| Compound | Space group | Case | Theory | Remark | Result |
|---|---|---|---|---|---|
| BeO | P63mc | slip by 1/3[-12-10] on (10-10), between atomic planes 1.55 Å apart, under 2% compressive biaxial strain in the plane | LDA on r2SCAN geometries | not checked against measurements | unstable stacking fault energy (relaxed only along the normal) 2614 mJ/m² |
| clean (111) surface of copper | - | reaction Ru(tmm)(CO)3 → Ru(tmm)(CO)2* + CO* (Ru(tmm)(CO)3 = tricarbonyl(trimethylenemethane)ruthenium) at a full inhibitor layer of pivalic acid (bound by tBuCOOH → C5H9O2* + ½ H2; 3.4 per nm²), simulation cell cross-section 1.48 nm² | r2SCAN+rVV10 | an unconfirmed saddle; the inhibitors move aside, over an unknown barrier | reacting Ru-C distance at the transition state 2.80 Å; reacting Ru-Cu distance at the transition state 2.59 Å; reacting C-Cu distance at the transition state 1.94 Å |
| FE KNbO3 (tetragonal, P4mm, (001) orientation) between the Co-terminated faces of two CoAl(001) electrodes shorted together | - | thickness 17 cation planes, terminated by NbO2, CoAl in the CsCl structure strained to match the ferroelectric, abrupt junctions, single-domain state, plane 1 at the interface that P points away from | r2SCAN+rVV10 | not checked against measurements | density of states at the Fermi level in cation plane 7 0.00022 per eV per cation; density of states at the Fermi level in cation plane 8 3.7e-06 per eV per cation; density of states at the Fermi level in cation plane 9 0.00019 per eV per cation; density of states at the Fermi level in cation plane 10 9.2e-06 per eV per cation; density of states at the Fermi level in cation plane 11 0.00092 per eV per cation; density of states at the Fermi level in cation plane 12 6.5e-05 per eV per cation |
| Si | - | substitutional tin neighboring an iron interstitial defect, charge +1, spin 3/2, about C2v symmetry, nucleus: Si with 4 Si at 2.33 to 2.36 Å, 4.8 Å from the atom with the most spin, mean of 2 alike | DD-PBE0 on HSE06 geometries | the isotropic part lacks core polarization | isotropic ²⁹Si hyperfine coupling a -1.71 MHz; axial ²⁹Si hyperfine coupling b (A∥ = a + 2b) -0.97 MHz |
| the aqueous cleavage of the In-O bond of In(OH)2(H2O)-OSn(OH)3 (a cluster model of an oxide of In, Ga, Zn or Sn, such as IGZO or ITO) by HF2⁻ | - | 3 further explicit waters, etchant at 1 mol/L, a path on which the metal first binds the new group | ωB97M-V/C-PCM//B3LYP-D4 | this method missed its lab check; includes the metal's uptake of water; the metal may hold too few waters; forms with a further bridge, which can be much lower, were left out | Gibbs energy of the reactant complex relative to the separated reactants (25 °C) -73.2 kJ/mol; Gibbs energy of the first transition state relative to the separated reactants (In-F forms, 25 °C) -62.1 kJ/mol; Gibbs energy of the first intermediate relative to the separated reactants (with the bond whole and a new group other than water on the metal, 25 °C) -132.6 kJ/mol; Gibbs energy of the second transition state relative to the separated reactants (In-F forms, 25 °C) -95.3 kJ/mol; Gibbs energy of the second intermediate relative to the separated reactants (with the bond whole and a new group other than water on the metal, 25 °C) -129.2 kJ/mol; Gibbs energy of the product complex relative to the separated reactants (25 °C) -98.7 kJ/mol |
| Si substituting for Cu at the metastable Σ5 (310)[001] symmetric tilt grain boundary in θ-CuAl2 | - | one impurity atom per 0.91 nm² | PBEsol | not checked against measurements | segregation energy from a substitutional site in bulk CuAl2 (negative if bound) (most stable site) -0.16 eV |
| gas-phase reaction SiH2Cl2 + CH3OH → SiHCl2OCH3 + H2 | - | - | transition-state theory with Eckart tunneling on r2SCAN-D4//ωB97X-D3(BJ) | the same calculation in ωB97M-V missed its lab check on rates | log10 of the rate constant in cm³ molecule⁻¹ s⁻¹ (100 °C, high-pressure limit) -27.4; log10 of the rate constant in cm³ molecule⁻¹ s⁻¹ (200 °C, high-pressure limit) -24.7; log10 of the rate constant in cm³ molecule⁻¹ s⁻¹ (300 °C, high-pressure limit) -22.9; log10 of the rate constant in cm³ molecule⁻¹ s⁻¹ (400 °C, high-pressure limit) -21.6 |
| interstitial O in amorphous In-Ga oxide (In:Ga = 2:1) | - | Fermi level at the conduction band minimum, against ½O2 | HISS | a learned potential made the glass; not checked against measurements, and a related check on crystals missed | standard deviation over sites of the formation energy (charge 0) 0.30 eV; standard deviation over sites of the formation energy (charge -2) 0.42 eV |
| reaction [Zn(H2O)6]²⁺ + CO3²⁻ ⇌ [Zn(HCO3)(OH)(H2O)4] + H2O in aqueous solution | - | ligand, in any protonation state: carbonate | PBE0-D3(BJ)/SMD//B3LYP-D4 with 12 explicit outer waters | the same calculation in ωB97M-V/SMD missed its lab check; the method's mean absolute error on like measurements is 2.2 log units | log10 of the binding constant at 25 °C 5.7 |
| gas-phase reaction MoCl5 + C6H5OH → Mo(OC6H5)Cl4 + HCl | - | second reactant: a molecular model of a phenolic hydroxyl; surface modeled: an oxidised carbon mask, or a resist | r2SCAN-D4//ωB97X-D3(BJ) | not checked against measurements | activation enthalpy at 298 K (from separated reactants, doublet path) -5.7 kJ/mol |
| Cl-for-O substitution in amorphous In-Ga oxide with 3 In to every 1 Ga | - | average over sites | r2SCAN | a learned potential made the glass; not checked against measurements; the sites that gave a value needn't be typical | reaction energy of filling the O vacancy (negative if favourable) (from ½Cl2, charge 0 when empty and +1 when filled, Fermi level at the conduction band minimum) -1.99 eV |
| alpha-quartz SiO2 | P3221 | interstitial Na, charge 0, spin 1/2, about C1 symmetry, nucleus: O with 2 Si at 1.60 to 1.61 Å, 3.73 Å from the atom with the most spin | PBEsol on HSE06 geometries | this charge is never the stable one | isotropic ¹⁷O hyperfine coupling a -14.1 MHz; axial ¹⁷O hyperfine coupling b (A∥ = a + 2b) -0.83 MHz; quadrupole coupling eQVzz/h of ¹⁷O -5.25 MHz; net spin on the atom (in its Voronoi cell) 0.028 electrons |
| NiSi | Pnma | unsupported 0.67-nm-thick nanosheet with (010) faces, made, thickness: 4 atomic layers, adsorbate: F (ordered, top side only), coverage: 3.5 atoms/nm² | PBEsol on rescaled r2SCAN geometries | not checked against measurements | adsorption energy per F atom (against ½ F2, negative if bound, without zero-point energy) -4.21 eV |
| amorphous 1:4:1 indium-gallium-zinc oxide | - | In atom (bonded to 5 O; 3.87 Å from the defect) at an O vacancy holding two H (charge +2; as one H on metal and a hydroxyl; the missing O was bonded to 3 Ga; nearest metals Ga at 1.8 Å, Ga at 2.4 Å, Ga at 2.8 Å, Ga at 2.9 Å and Ga at 3.1 Å) | r2SCAN | such values missed their lab check, which had only other elements; a learned potential made the glass | quadrupole coupling C_Q of ¹¹⁵In -290 MHz; field-gradient asymmetry η 0.56 |
| ZnO | - | nitrogen interstitial defect, total magnetic moment 2 μB for q = +1 and 1 μB for q = 0 | r2SCAN | such energies were too low in their lab check | vertical photoionization energy (electron release from charge 0) 1.01 eV; vertical emission energy if radiative (hole capture at charge 0) 0.25 eV |
| reaction Ru(dmpd)2(g) + 14 O2(g) → Ru(s) + 14 CO2(g) + 11 H2(g) | - | dmpd: 2,4-dimethylpentadienyl | ωB97M-V with measured sublimation enthalpies | this method missed its lab check | reaction enthalpy at 298 K -57.33 eV |
| fourth transition state in the aqueous cleavage of the Si-N bond of Si(NH2)2-NH in the ring Si(NH2)2NH(SiH2NH)3 (a cluster model of silicon nitride) by HF | - | 3 further explicit waters, etchant at 1 mol/L, associative path; at this point: Si-N breaks | B3LYP-D4/C-PCM | - | Si-N distance (bond to the leaving group) 2.499 Å; magnitude of the imaginary frequency 127 cm-1 |
| Mo | Im-3m | free-standing 0.63 nm thick (100) film, 4 atomic layers, with 10.1 N atoms/nm² adsorbed in an ordered layer on the top face | RPBE on rescaled r2SCAN geometries | not checked against measurements | adsorption energy per N atom (against ½ N2, negative if bound, without zero-point energy) -1.36 eV |
| amorphous AlN network | - | one Kr atom, site of lowest insertion energy in one supercell, nearest atom of the unperturbed glass 0.85 Å from its center, tightest contact Kr–Al 2.40 Å | r2SCAN+rVV10 | not checked against measurements; a learned potential made the glass; bonds of the glass change | solution energy (from the free gas, negative if bound) 4.31 eV; zero-point correction to the solution energy 0.03 eV |
| gaseous WF(OH) | - | name: fluoro(hydroxo)tungsten | PBE0-D3(BJ)//ωB97X-D3(BJ) | not checked against measurements | anion vertical detachment energy 1.30 eV |
| single Au atom on suspended single-layer 1H-MoTe2 with one V_Te in the top face | - | - | rev-vdW-DF2 on r2SCAN+rVV10 geometries | the same calculation in r2SCAN+rVV10 missed its lab check | binding energy (at its deepest site, against the free atom, positive if bound) 3.54 eV; energy relative to the free atom (at the transition state for passing through) 0.20 eV; energy relative to an adatom on the pristine sheet (at its deepest site) -2.27 eV; energy relative to an adatom on the pristine sheet (at the transition state for passing through) 1.46 eV |
| CH2CC* → CH2* + C2* on the Si-terminated (10-11) surface of hexagonal MoSi2 | - | - | r2SCAN+rVV10//rev-vdW-DF2 | not checked against measurements | reaction energy (each species adsorbed separately) 0.01 eV |
| rock-salt TaC | Fm-3m | - | HSE06 | not checked against measurements | product ρλ of resistivity and mean free path (constant mean free path) 7.00 ×10⁻¹⁶ Ω m² |
| β-Ga2O3 | C2/m | Mg on Ga's site, charge 0, spin 1/2, on the Ga site with 6 O at a mean 2.00 Å, about C1 symmetry, nucleus: Ga with 6 O at 1.93 to 2.09 Å, 2.09 Å from the atom with the most spin | PBEsol on HSE06 geometries | - | quadrupole coupling eQVzz/h of ⁶⁹Ga 13.8 MHz; net spin on the atom (in its Voronoi cell) -0.005 electrons |
| BN(CH3)2(ads) → N(CH3)2(ads) + B(ads) on the W(110) surface | - | - | harmonic transition-state theory on r2SCAN+rVV10//rev-vdW-DF2 | the same calculation in rev-vdW-DF2 missed its lab check on barriers | log10 of the forward rate constant in s⁻¹ (200 °C) -1.1; log10 of the forward rate constant in s⁻¹ (300 °C) 1.3; log10 of the forward rate constant in s⁻¹ (400 °C) 3.1; log10 of the backward rate constant in s⁻¹ (300 °C, per site at unit coverages) 4.1 |
| Nb2InC MAX phase | P63/mmc | r2SCAN structure | r2SCAN with spin–orbit coupling + Boltzmann transport with a constant mean free path | the same calculation in r2SCAN missed its lab check | apparent carrier density from the size of the mean Hall coefficient at 295 K 8.65 ×10²² cm⁻³; Hall mobility at 295 K per nm of mean free path 0.481 cm²/(V s) |
| homogeneous gas reaction in which Rh(CH2CHCH2)(CO)2 and Si2H6 swap ligands to yield RhH(CO)2 and CH2CHCH2SiH2SiH3 | - | - | r2SCAN-D4//ωB97X-D3(BJ) | not checked against measurements; a lower saddle may exist | transition-state enthalpy at 298 K (relative to the separated reactants, singlet path, step 2 of 2) 39.1 kJ/mol |
| a free-standing (-111) film of 6 cation layers cut from monoclinic (P21/c) Hf0.5Zr0.5O2 | - | Hf and Zr in alternate planes, bare, doped with 2 N for O and 1 O vacancy per 44 Å² cell, dopants in the second cation layer | r2SCAN+rVV10 | not checked against measurements; includes a move of the O vacancy to the surface | solution energy (taking up NH3 and giving off H2O) 2.827 eV per N; change on doping in the vacuum-level step (face near the dopants minus far face) -0.56 eV |
| amorphous form of InGaZnO4 | - | O atom (bonded to 1 In, 2 Ga and 1 Zn; 2.94 Å from the defect) at an O vacancy holding two H (charge +2; as one H on metal and a hydroxyl; the missing O was bonded to 3 In and 1 Ga; nearest metals In at 2.1 Å, In at 2.2 Å, Ga at 2.3 Å, In at 2.4 Å and Ga at 3.4 Å) | r2SCAN | such values missed their lab check; a learned potential made the glass; the sign means little, as η is near 1 | quadrupole coupling C_Q of ¹⁷O -1.15 MHz; field-gradient asymmetry η 0.92 |
| gas-phase dissociation GaMe2Ph → GaMe2 + Ph | - | - | B2GP-PLYP-D3(BJ)//ωB97X-D3(BJ) | not checked against measurements | bond dissociation energy at 0 K 3.82 eV |
| zinc blende Al0.83Sc0.17N doped with 2.08% Y on the cation sites | - | zero external stress, random alloy modelled by one Al39Sc8YN48 SQS | r2SCAN+rVV10 | - | volume per cation site 22.27 Å³ |
| interstitial N at the Σ5 (310)[001] symmetric tilt grain boundary in RhAl with the CsCl structure | - | interstitial site of lowest energy, 1 impurity atom per 0.84 nm² | r2SCAN | not checked against measurements | segregation energy from an interstitial site in bulk RhAl (negative if bound) -2.75 eV |